Calculated properties

At the DFT (r2SCAN) level, an O atom (bonded to 3 In; 3.95 Å from the defect) at an O vacancy (charge 0; the missing O was bonded to 3 In and 1 Zn; nearest metals In at 1.8 Å, In at 2.0 Å, Zn at 2.1 Å, In at 2.6 Å and Ga at 3.3 Å) in In-Ga-Zn oxide (amorphous, 2:1:1 metal atomic ratio) (remark: not checked against measurements; a learned potential made the glass; with the core hole its sign may differ) shows an initial-state chemical shift of the O 1s binding energy from its mean in the defect-free film of -0.42 eV and an initial-state ΔBE(O 1s) vs. the same atom without the defect of 0.00 eV.
At the DFT (r2SCAN) level, an O atom (bonded to 1 In, 2 Ga and 1 Zn; 3.01 Å from the defect) at an O vacancy holding one H (charge -1; as H on metal; the missing O was bonded to 2 In and 1 Ga; nearest metals In at 1.8 Å, Ga at 2.1 Å, In at 2.4 Å, In at 3.5 Å and Ga at 3.5 Å) in a-InGaZnO4 model prepared by cooling at 270 K/ps (remark: not checked against measurements; a learned potential made the glass; it may ionize in a larger cell; metals trap two of the electrons, and in HSE06 such forms are almost never as stable as charge +1; without the cell's charged background, about 0.2 eV higher per unit of positive charge; with the core hole its sign may differ) shows an initial-state chemical shift of the O 1s binding energy from its mean in the defect-free film of 0.29 eV and an initial-state ΔBE(O 1s) vs. the same atom without the defect of -0.29 eV.
At the DFT (r2SCAN) level, an O atom (bonded to 2 In, 1 Ga and 1 Zn; 3.53 Å from the defect) at an O vacancy holding one H (charge -1; as H on metal; the missing O was bonded to 2 In and 2 Zn; nearest metals In at 1.7 Å, Zn at 1.9 Å, Zn at 2.0 Å, Zn at 2.6 Å and Zn at 3.3 Å) in In-Ga-Zn oxide (amorphous, 1:1:2 metal atomic ratio) (remark: not checked against measurements; a learned potential made the glass; it may ionize in a larger cell; metals trap two of the electrons, and in HSE06 such forms are almost never as stable as charge +1; includes a lasting rearrangement of the glass; without the cell's charged background, about 0.2 eV higher per unit of positive charge; with the core hole its sign may differ) shows an initial-state chemical shift of the O 1s binding energy from its mean in the defect-free film of 0.34 eV and an initial-state ΔBE(O 1s) vs. the same atom without the defect of -0.03 eV.
According to DFT (r2SCAN), an O atom (bonded to 4 In; 2.71 Å from the defect) at an O vacancy holding one H (charge +1; as H on metal; the missing O was bonded to 4 In; nearest metals In at 2.1 Å, In at 2.2 Å, In at 2.3 Å, In at 2.6 Å and In at 3.5 Å) in In-Ga-Zn oxide (amorphous, 10:1:1 metal atomic ratio) (remark: not checked against measurements; a learned potential made the glass; without the cell's charged background, about 0.2 eV higher per unit of positive charge; with the core hole its sign may differ) has an initial-state chemical shift of the O 1s binding energy from its mean in the defect-free film of 0.53 eV and an initial-state ΔBE(O 1s) vs. the same atom without the defect of 0.11 eV.